{"compound": "hydroxylated m-HfO₂(-111) with 2.3 terminal and 2.3 bridging OH groups per nm²", "system": "reaction Ru(chd)(CO)3 → Ru(chd)(CO)2* + CO (neutral ligand's displacement; chd = 1,3-cyclohexadiene), in-plane supercell area 1.31 nm²", "method": "r2SCAN+rVV10", "r(Ru-O), bond formed, in the product geometry [Å]": 2.28}